Simulation summary

crystal & symmetry & theory & mean electron mass [m_e] \\
\hline
Cd$_2$O$_8$STe & No. 115 & r²SCAN & 0.50 \\